Calculated properties

With PBEsol, we obtain for Sc₂AlInO₆ (space group R3) a static εr of 16.0.